Calculated properties

Hf3Zr2CN4 [R3m], neutral N vacancy (site 2 of 4), 30-atom cell
functional: r²SCAN
average outward relaxation of the first-neighbor shell around the defect: 0.061 Å
maximum host-atom displacement: 0.082 Å

SnGeSe4 [Pc], neutral Se vacancy (site 3 of 4), 36-atom cell
functional: HSE
average outward relaxation of the first-neighbor shell around the defect: -0.391 Å
maximum host-atom displacement: 0.622 Å

Ga1 Mg3 Ni2 [Fd-3m, no. 227], neutral Mg antisite on the Ni site, simulation box of 24 atoms
functional: r²SCAN
average outward relaxation of the first-neighbor shell around the defect: 0.079 Å
maximum host-atom displacement: 0.146 Å

Cl6 K1 Na2 Y1 [R3, no. 146], neutral Cl vacancy defect (site 1 of 2), simulation box of 30 atoms
functional: r²SCAN
average outward relaxation of the first-neighbor shell around the defect: -0.017 Å
maximum host-atom displacement: 0.099 Å

Ir2AuZn3 [Cmmm], neutral Ir vacancy, 24-atom cell
functional: r²SCAN
remark: doubtful: the result may have an error that comes from the set-up or the analysis
average outward relaxation of the first-neighbor shell around the defect: -0.048 Å

willemite-type zinc germanate, neutral Ge vacancy defect, simulation box of 42 atoms
functional: r²SCAN
average outward relaxation of the first-neighbor shell around the defect: -0.252 Å
maximum host-atom displacement: 1.602 Å

Co6 Ir1 Ni5 [Cmmm, no. 65], neutral Ni antisite on the Co site (next to 4 Co, 2 Ir and 6 Ni), simulation box of 36 atoms
functional: r²SCAN
average outward relaxation of the first-neighbor shell around the defect: 0.003 Å
maximum host-atom displacement: 0.021 Å

Ag1 F4 Rh1 [P21/c, no. 14], neutral Rh vacancy defect, simulation box of 24 atoms
functional: r²SCAN
average outward relaxation of the first-neighbor shell around the defect: 0.440 Å
maximum host-atom displacement: 0.636 Å

MoCu2Al6 [P-3m1], neutral Mo-on-Al antisite (4-fold site), 36-atom cell
functional: r²SCAN
remark: doubtful: the cell's symmetry or starting geometry may have kept it from a lower structure
average outward relaxation of the first-neighbor shell around the defect: 0.058 Å
maximum host-atom displacement: 0.476 Å

Cd7 S7 Te1 Zn1 [R3m, no. 160], neutral S vacancy defect (site 6 of 7), simulation box of 48 atoms
functional: r²SCAN
average outward relaxation of the first-neighbor shell around the defect: -0.301 Å
maximum host-atom displacement: 0.642 Å

Co1 Fe1 Mn1 Ni1 [I-4m2, no. 119], neutral Mn antisite on the Co site, simulation box of 32 atoms
functional: GGA-PBEsol
remark: doubtful
average outward relaxation of the first-neighbor shell around the defect: 0.003 Å
maximum host-atom displacement: 0.013 Å

In3 Pd2 Y3 [P31m, no. 157], neutral Y vacancy defect, simulation box of 24 atoms
functional: r²SCAN
average outward relaxation of the first-neighbor shell around the defect: -0.116 Å
maximum host-atom displacement: 0.368 Å